Calculated properties

formula; case; functional; remark; ⁷¹Ga quadrupolar coupling constant C_Q [MHz]
In-Ga-Zn oxide (amorphous, 1:2:1 metal atomic ratio); "Ga atom (bonded to 4 O; 2.09 Å from the defect) at an O vacancy with one H 3.9 Å away (charge -1; as H on metal; the missing O was bonded to 2 Ga and 1 Zn; the metals nearest to the vacant site are Ga at 1.3 Å, Ga at 2.1 Å, In at 2.1 Å, Ga at 3.3 Å and Ga at 3.4 Å)"; HSE06 on r²SCAN geometries; "such values missed their lab check; a learned potential made the glass; metals trap two of the electrons, and in HSE06 such forms are almost never as stable as charge +1"; -12.5
a-In-Ga-O (cation ratio In:Ga = 1:5); "Ga atom (bonded to 5 O; 2.33 Å from the defect) at an O vacancy (charge 0; the missing O was bonded to 4 Ga; nearest metals Ga at 1.5 Å, Ga at 2.0 Å, Ga at 2.3 Å, Ga at 2.4 Å and Ga at 3.3 Å)"; HSE06 on r²SCAN geometries; "such values missed their lab check; a learned potential made the glass"; -15.0